Calculated properties

formula & space group & functional & assured complexity factor of the electrons in HSE06 & assured density-of-states mass of the electrons in HSE06 [mₑ] & least vertical distance from the electrons' band to the next, near its edge, in HSE06, up to 5 eV [eV] & mean mass of the heavier carrier in HSE06 [mₑ] \\
\hline
CaPbSe2 & R-3m & HSE06 & 1.1 & 0.25 & 1.36 & 0.27 \\
Zn4In2As3I5 & Cmm2 & HSE06 & 1 & 0.19 & 0.29 & 0.70 \\